DFT results

WTi2O6 [C2] was studied in LDA, where its density of states within about 0.2 eV of the Fermi level equals 0.697 states/eV per atom and its largest spin moment on one atom equals 0.000 μB.